BaVS₃ (110) (Cmc2₁, no. 36), 17.2 Å film
functional: hybrid DFT (HSE06)
remark: doubtful: it includes the strain energy of another functional's geometry
specific surface energy: 0.28 J m⁻²

CuC₄NH₃I (P1̄, no. 2), two-dimensional crystal, 2 layers
functional: HSE06+D3
cleaving energy: 0.22 J m⁻²

Cs₂Cd₂OSe₂ (C2/m, no. 12)
functional: DFT-LDA
electron effective mass: 0.20 m_0

Mg₃Pd₃Ga₂ (001) (Cmcm, no. 63), 13.1 Å film
functional: DFT (PBEsol)
calculated band gap Eg: 0.00 eV

Hf₂RuPdBi₂ (Fdd2, no. 43), Pt_Pd, 1 in 4
functional: hybrid DFT (HSE06)
calculated largest spacing between adjacent energy levels near the Fermi level: 0.565 eV
calculated highest occupied to lowest unoccupied eigenvalue gap: 0.565 eV

ZrTi₂SnSe₈ (C2/m, no. 12), Sn_Ti×, 36-atom cell, from the pure elements
functional: r2SCAN-L
remark: doubtful: it includes the strain energy of another functional's geometry
E_form: 2.76 eV

Co₄Pt₅Ni₄ (101) (I4/m, no. 87), 10.2 Å film
functional: DFT (r2SCAN)
specific surface energy: 2.37 J m⁻²

K₅PdO₂Br (P4/mmm, no. 123)
functional: PBE0-1/3
calculated largest spacing between adjacent energy levels near the Fermi level: 2.964 eV
calculated highest occupied to lowest unoccupied eigenvalue gap: 2.964 eV

Zn₂Ga₂Al₃ (100) (C2/m, no. 12), 5.7 Å film
functional: DFT (PBEsol)
calculated band gap Eg: 0.00 eV

CoPtGe₄ (R3̄m, no. 166)
functional: DFT (PBEsol)
enthalpy of formation: -0.29 eV atom⁻¹

Ni2Mo3O8 (P63mc), Bi substituting for Ni (6-fold site), 1 in 4
functional: DFT (PBEsol)
remark: doubtful: the cells may differ in a second way, such as a distortion that only some of them made, so their differences needn't come from the stated change
calculated highest occupied to lowest unoccupied eigenvalue gap: 0.000 eV

Ir7Rh3 (C2/m), (010) surface, 7.6 Å film
functional: HSE03
work function: 5.58 eV